PET-OMat-S (machine-learned potential) gives orthorhombic WIrCo<sub>2</sub> [Cmcm, #63] (under biaxial strain of -0.8% in the (010) plane) an energy difference ΔE with respect to the unstrained lattice of 2.922 meV/atom and an average in-plane normal stress (+ tensile, − compressive) of -4.680 GPa. DFT-PBEsol predicts that monoclinic Na<sub>6</sub>CrFeSi<sub>2</sub>C<sub>2</sub>O<sub>14</sub> [Pm, #6] (sheared by +2.25% between the [010] and [100] axes) (remark: not the ground state) has a largest atomic spin magnetic moment of 3.848 μ_B, an energy difference ΔE with respect to the unstrained lattice of 0.579 meV/atom and a shear component of the stress tensor of 0.715 GPa. DFT (r2SCAN) gives monoclinic TaNbSe<sub>5</sub> [C2/m, #12] a crystal density of 5.569 g/cm3, a mean distance to the closest neighbouring atom of 2.501 Å, a lattice parameter a of 16.37 Å, a b-axis length of 9.970 Å, a unit-cell edge length c of 5.147 Å and an interaxial angle β in the conventional cell of 108.3 °. HISS gives HfTiCo₂B₆ (hafnium titanium cobalt boride) [C2/m, No. 12] a computed bandgap energy of 0.0 eV. DFT (r2SCAN) predicts that monoclinic Pd<sub>8</sub>Sn<sub>2</sub>Bi [C2/m, #12] (uniaxial strain ∥ [100]: +0.8%) has a lattice parameter a of 14.92 Å, a b-axis length of 4.070 Å, a unit-cell edge length c of 6.479 Å, a crystal density of 11.51 g/cm3, a mean distance to the closest neighbouring atom of 2.689 Å and a shortest Sn–neighbor distance in the first coordination shell of 2.667 Å. LAK predicts that zinc aluminate spinel [Fd-3m, #227] (uniaxial strain ∥ [110]: +1%, transverse dimensions constant) has a computed bandgap energy of 4.9 eV. DFT (r2SCAN) gives trigonal HgCuBrI [P3m1, #156] a formation enthalpy of -0.2 eV/atom. DFT-PBEsol predicts that monoclinic Mg<sub>2</sub>Hg<sub>5</sub>STe<sub>6</sub> [Cm, #8] has a formation enthalpy of -0.3 eV/atom.